Simulation summary

r²SCAN predicts that V_O + H near the interface of m-HfO2(001) on amorphous SiO2 (defect depth 0.2 Å from interface 1, host m-HfO2) (remark: one site in one model; not checked against measurements) has a detachment energy of hydrogen as a free atom, with the charge state staying at -1 of 3.35 eV and a binding energy (positive if bound) relative to a free H atom (Fermi level at the CBM of monoclinic HfO2) of 3.35 eV.
PBEsol on HSE06 geometries gives interstitial H (charge -1; 3.7 Å into the amorphous HfO2 from the SiO2/HfO2 interface nearest the channel's lower face; nearest its centre are H at 0.0 Å, Hf at 2.0 Å and Hf at 2.2 Å) in a stack of HfO2/SiO2/Si(110) (remark: atoms' shifts narrowly missed their lab check; one small model of the interface; includes a wider rearrangement of the stack) a Hf 4f ΔBE due to the defect (initial state, single atom, r = 2.0 Å from the defect centre) of 0.27 eV, a Hf 4f ΔBE due to the defect (initial state, single atom, r = 2.2 Å from the defect centre) of -0.30 eV, an O 1s ΔBE due to the defect (initial state, single atom, r = 2.4 Å from the defect centre) of -0.15 eV, an O 1s ΔBE due to the defect (initial state, single atom, r = 2.5 Å from the defect centre) of -0.24 eV, an O 1s ΔBE due to the defect (initial state, single atom, r = 2.6 Å from the defect centre) of 0.10 eV and an initial-state O 1s BE shift due to the defect for the atom with the lower of 2 distinct values 2.7 Å from its center of -0.17 eV.
PBEsol on HSE06 geometries gives F on O's site next to Sc on Hf's site in monoclinic HfO2 (space group P21/c) (charge +1, spin 1/2, on the O site with 3 Hf at a mean 2.08 Å, about C1 symmetry, nucleus: F with 2 Hf at 2.15 to 2.27 Å and 1 Sc at 2.19 Å, part of the defect, 2.78 Å from the atom with the most spin) (remark: in a test radical the isotropic part was over 25% off the all-electron value) an isotropic ¹⁹F hyperfine coupling constant of 2.16 MHz and an axial component b of the fluorine-19 hyperfine interaction (A∥ = a_iso + 2b) of 12.4 MHz.
LAK on r²SCAN geometries gives AlSb (F-43m) with Cd on 1.56% of the Al sites (2.7×10²⁰ cm⁻³) (periodic array of neutral dopants, at the undoped r2SCAN+rVV10 lattice, no spin-orbit coupling) (remark: not checked against measurements) an ε_v − ε_F of 0.107 eV and an E_CBM − E_F of 1.687 eV.
r²SCAN predicts that the complex formed by Ca on the Y site and Ge on the Y site in cubic Y2O3 (space group Ia-3) (ground-state configuration in each charge state) (remark: not checked against measurements) has a relaxation volume ΔV_rel of the +1 charge state, Fermi energy at the valence band edge of -6.5 Å3 and a relaxation volume of the defect with charge +1, electron chemical potential at the CBM of -2.2 Å3.
RPBE on r²SCAN+rVV10 geometries predicts that (001)-oriented polar orthorhombic Hf0.5Zr0.5O2 (space group Pca2_1) between short-circuited (110)-oriented tungsten electrodes (N = 8 cation planes, ordered solid solution, bcc W coherently strained to the film, abrupt single-domain slab, P measured from cubic Fm-3m fluorite, one monolayer of Nb in place of the top electrode's first plane, polarized toward the top interface) (remark: not checked against measurements) has a normal component of the electric field within the film (negative if directed against the polarisation) of -1.2 MV/cm.
r²SCAN on PBEsol geometries gives randomly placed Cu atoms on Rh sites in Rh (space group Fm-3m) (2.9 per 100 lattice sites) an electronic density of states at the Fermi energy, N(E_F) of 1.2 states/(eV atom).
r²SCAN gives a metal with a share of the trapped electrons at an O vacancy (charge 0) in non-crystalline In–Ga–Zn oxide with [In]:[Ga]:[Zn] = 5:1:6 (remark: such values missed their lab check, which had only other elements; a learned potential made the glass; some sites may ionize in a larger cell; some sites include a lasting rearrangement of the glass) a mean absolute ¹¹⁵In NQCC (C_Q) for 26 sites occupied by In of 242 MHz, a minimum magnitude of the ¹¹⁵In quadrupolar coupling constant C_Q over 26 In sites of 79 MHz, a highest absolute value of C_Q(¹¹⁵In) across 26 sites occupied by indium of 377 MHz, a standard deviation (1σ) of the magnitude of the ¹¹⁵In quadrupolar coupling constant C_Q over 26 In sites of 76 MHz, a site-averaged magnitude of C_Q for ¹¹⁵In coordinated to 3 O (14 sites) of 262 MHz and a site-averaged magnitude of C_Q for ¹¹⁵In coordinated to 4 O (9 sites) of 223 MHz.
ωB97M-V/SMD//B3LYP-D4 predicts that the third transition state in the aqueous cleavage of the Si-Si bond of SiHF2-SiH3 (a cluster model of silicon) by water (helped by NH3) (3 further explicit waters, etchant at 1 mol/L, associative path; at this point: 2 H transfers) has an IAO partial charge of the central Si of 1.78 e and a leaving-silicon IAO charge of -0.05 e.
DD-PBE0 on HSE06 geometries gives N on O's site next to Zn on In's site in bixbyite In2O3 (space group Ia-3) (charge +1, spin 1/2, on the In site with 6 O at a mean 2.19 Å, about C1 symmetry, nucleus: O with 4 In at 2.14 to 2.24 Å, 2.73 Å from the atom with the most spin) an isotropic hyperfine interaction with the oxygen-17 nucleus of -16.0 MHz, a ¹⁷O anisotropic hfi parameter (A∥ − a)/2 of -6.01 MHz, a ¹⁷O C_Q of 1.71 MHz and a Voronoi spin population of the atom of 0.034 electrons.
r²SCAN+rVV10 predicts that a supported Zn_3 cluster on bare TiC(100) (lowest-energy 3D or upright configuration) has a shortest Zn-Zn bond length in the cluster of 2.36 Å, a closest contact with a surface C atom of 1.97 Å, a Bader charge transfer from the cluster to the support (positive when the cluster loses electrons) of 0.64 e, a Hirshfeld-partitioned net spin moment on the supported cluster of 0.0 μ_B and a cluster adhesion energy referenced to the unrelaxed gas-phase cluster in its supported shape (positive means bound) of 3.29 eV.
ωB97M-V/SMD//B3LYP-D4 with 12 explicit outer waters predicts that [Hg(C2H3O2)2(H2O)4](aq) (octahedral, singlet, ligand bound by 2 carboxyl O; ligand, in any protonation state: acetate) has a Σq_IAO(outer H2O) of -0.09 e.
harmonic transition-state theory on rev-vdW-DF2 predicts that the reaction AlH3(N(CH3)3)* → AlH2(N(CH3)3)* + H* on an iridium (111) surface precovered with 6.8 Cl nm⁻² (in-plane cell area 1.03 nm²) (remark: this method missed its lab check on clean surfaces' barriers; the saddle has no imaginary mode on a rigid slab; may be too fast, as any rise to the separated fragments isn't counted) has a log₁₀ of the reaction probability per gas-surface collision at 300 °C, without blocking by the layer of 0.0.
a collision-limit estimate on PBE0-D3(BJ) gives the gas-phase reaction Ru(CO)4(CNMe) → Ru(CO)4 + CNMe (CNMe: methyl isocyanide) (remark: not checked against measurements) a log10(k∞,max/s⁻¹) at 200 °C of 0.0, a log10(k∞,max/s⁻¹) at 300 °C of 3.2 and a log10(k∞,max/s⁻¹) at 400 °C of 5.5.
BEEF-vdW on rev-vdW-DF2 geometries gives an ordered monolayer of the carboxylic acid C12H25NO2 (R-COOH → RCOO* + ½ H2, R = 11-aminoundecyl) on bare TiN(100) (3.74 molecules per nm², 1 per cell) (remark: this kind of calculation missed its lab check; such changes were mostly too negative) a work function shift ΔΦ on coating of -0.17 eV.
rev-vdW-DF2 gives SiH4* → SiH3* + H* on Si-terminated PtSi(011) (b < a < c) with 15.8 Si nm⁻² preadsorbed (in-plane cell area 1.58 nm²) (remark: this method missed its lab check on clean surfaces' barriers; the surface itself rearranges; the layer rearranges into a lower form than its reference; an adsorbed state may be short-lived; the search may have missed a lower arrangement of the layer) an activation energy of the reverse reaction from the separately adsorbed products of 1.81 eV.
r²SCAN+rVV10 predicts that the band of the torsion of CH3 bonded to N (mixed with the skeletal bend at Hf bonded to three N and O; rock of CH3 bonded to N; 2 modes per cell) at the reacting site after the step Zn-O-H* + Hf(NMe2)4 → Zn-O-Hf(NMe2)3* + HNMe2 (earlier: ZnMe2 binds at O-H and loses Me as CH4, then H2O replaces the grafted group's Me with OH, releasing CH4) on α-cristobalite SiO2(101) with 4.9 single silanols per nm² (1.6 nm² cell) (remark: such values missed their lab check in r2SCAN+rVV10; the product may have lower forms) has a position of the band's lowest-lying mode in the harmonic approximation of 324 cm^-1 and a highest harmonic normal-mode frequency within the band of 334 cm^-1.
r²SCAN on HSE06 geometries gives Zn on the La site in hexagonal La2O3 (charge +1, spin 1, about Cs symmetry, nucleus: La with 7 O at 2.35 to 2.81 Å, 2.76 Å from the atom with the most spin, mean of 2 alike) (remark: a lower, rearranged state exists; the isotropic part lacks core polarization) a ¹³⁹La isotropic hyperfine coupling constant of -8.10 MHz and an axial component T of the ¹³⁹La A-tensor (A∥ = a_iso + 2T) of -0.66 MHz.
r²SCAN predicts that an In atom (bonded to 5 O; to 6 O without the defect; 2.70 Å from the defect) at an O vacancy holding one H (charge -1; as H on metal; the missing O was bonded to 4 In; nearest metals In at 1.9 Å, In at 1.9 Å, In at 2.2 Å, In at 2.7 Å and In at 3.9 Å) in amorphous In-Ga-Zn oxide (In:Ga:Zn = 4:1:1) (remark: such values missed their lab check, which had only other elements; a learned potential made the glass; it may ionize in a larger cell; metals trap two of the electrons, and in HSE06 such forms are almost never as stable as charge +1) has a ¹¹⁵In quadrupolar coupling constant C_Q of -186 MHz and an EFG tensor asymmetry of 0.46.
r²SCAN ΔSCF on r²SCAN+rVV10 geometries predicts that a surface Si atom (bonded to 4 Ni and Si, and to N of the adsorbate; 0.1 Å above the adsorbate-free surface's top heavy atom; one of 2 alike) beside reacted Ta(NMe2)5 (split into C8H24N4Ta (on Ni and Si) and C2H6N (on Ni and Si)) on clean (010) face of orthorhombic NiSi (Pnma, shortest axis b) (0.44 nm⁻² coverage) (remark: its lab check passed, but had no case like this; the thin slab distorts; the surface is metastable, as it has a lower form; other products may be lower) has a Si 2p3/2 core-level binding energy (CLBE, Fermi-level reference, aligned to one measured peak) of 99.88 eV, a XPS chemical shift of Si 2p3/2 from the substrate component of 0.31 eV, an initial-state contribution to the Si 2p3/2 core-level shift relative to the substrate peak of 0.28 eV and a ΔBE_final(Si 2p3/2) vs. substrate peak of 0.03 eV.
RPBE ΔSCF on r²SCAN+rVV10 geometries gives a C atom (in C8H21N2Si; bonded to 3 H and C; one of 6 alike) of reacted SiH2(NHtBu)2 (split into C8H21N2Si (on Mo) and H (on Mo)) on clean Mo(110) surface (0.65 nm⁻² coverage) (remark: its lab check passed, but had no case like this; other products may be lower) a C 1s core-level binding energy (CLBE, Fermi-level reference, aligned to one measured peak) of 284.66 eV.
DFT-LDA gives layered hexagonal ZnO, held flat, with Ga substituted on 4.17% of cation sites and 2.08% of cation sites left vacant for charge compensation (stress-free, Zn45Ga2O48 SQS supercell, one configuration) a lattice constant a of 3.369 Å and a c-axis lattice constant of 4.413 Å.
HSE06+rVV10 on r²SCAN+rVV10 geometries gives Cr on free-standing pristine 1L 1H-MoS2 under +6% biaxial strain (tensile) (remark: not checked against measurements; assumes that the spin changes freely) an E_b for penetration through the sheet, from the landing site of 1.14 eV.
RPBE ΔSCF on r²SCAN+rVV10 geometries gives a surface Pt atom (bonded to 9 Pt, and to C of the adsorbate; 1.0 Å below the adsorbate-free surface's top heavy atom; one of 2 alike) beside the adsorbed product of the step Ru(dmbd)(CO)3 → C9H9O3Ru* + H* (Ru(dmbd)(CO)3 dissociates at a C-H bond of one of the diene's methyls; dmbd = 2,3-dimethylbutadiene) on (111) surface of platinum with 25% of its fcc hollows occupied by oxygen in a 2×2 superstructure (0.94 nm⁻² coverage) (remark: its lab check passed, but had no case like this; the program warned about the relaxation's electronic state; the product may have lower forms) a Pt 4f7/2 core-level binding energy (CLBE, Fermi-level reference, aligned to one measured peak) of 71.28 eV and a XPS chemical shift of Pt 4f7/2 from the substrate component of 0.21 eV.